{"formula": "Ga4Te3Se", "sg": "P-6m2", "xc": "r2SCAN+D3(BJ)", "electron effective mass [m_e]": 0.16}
{"formula": "TlAgTe", "sg": "Pnma", "case": "+0.8% (001) biaxial strain", "xc": "DFT (PBE)", "remark": "doubtful", "electron effective mass [m_e]": 0.18}
{"formula": "Mg2CdHgTe4", "sg": "Cm", "case": "+1.5% biaxial strain in the (001) plane", "xc": "DFT (PBEsol)", "electron effective mass [m_e]": 0.09}
{"formula": "ZnSn₂CdO₄", "sg": "Imm2", "case": "3 GPa", "xc": "r2SCAN+rVV10", "electron effective mass [m_e]": 0.75}
{"formula": "alpha-LiH₂N", "xc": "r2SCAN+D4", "electron effective mass [m_e]": 0.56}
{"formula": "HfZrSr₂O₆", "sg": "P4mm", "xc": "DFT-LDA", "electron effective mass [m_e]": 0.55}
{"formula": "WMoO6", "sg": "P4cc", "case": "+2% biaxial strain in the (110) plane", "xc": "LAK", "remark": "doubtful", "electron effective mass [m_e]": 0.30}
{"formula": "ZnCdMg₂O₄", "sg": "Pm", "xc": "revPBE+D3(BJ)", "electron effective mass [m_e]": 0.26}
{"formula": "double perovskite AlSr₂SbO₆", "case": "10 GPa", "xc": "PBE+D4", "electron effective mass [m_e]": 0.33}
{"formula": "Sr2ZrTiO6", "sg": "Amm2", "xc": "DFT (PBE)", "remark": "doubtful", "electron effective mass [m_e]": 0.80}
{"formula": "Mn₂SrBaO₆", "sg": "P-6m2", "case": "uniaxial strain ε = +2.4% along [1-100]", "xc": "DFT (PBE)", "remark": "not the ground state; doubtful: the gap is so narrow that the bands may be inverted", "electron effective mass [m_e]": 0.84}
{"formula": "ferroelectric lithium niobate", "case": "+2.4% (10-10) biaxial strain", "xc": "DFT (PBE)", "remark": "doubtful", "electron effective mass [m_e]": 1.08}